Calculated properties

Crystal	Symmetry	System	Method	Remark	Conduction-band effective mass [m_0]
triclinic C5H4P2O3Se2	No. 2	under an applied pressure of 2 GPa	HSE06+D3	doubtful	2.04